With ωB97M-V with measured sublimation enthalpies, we obtain for the reaction MoF6(g) + 3 SiH4(g) → Mo(s) + 3 SiF2(g) + 6 H2(g) (remark: this method missed its lab check) a ΔH$_{r}$ at 298 K of -4.21 eV.